Simulation summary

| Formula | Case | Theory | Mean initial-state estimate of the C 1s binding energy [eV] | Range of the initial-state estimates of C 1s over the sites [eV] |
|---|---|---|---|---|
| rhombohedral Al4C3 | element: C | r²SCAN, initial state alone | 281.86 | 2.10 |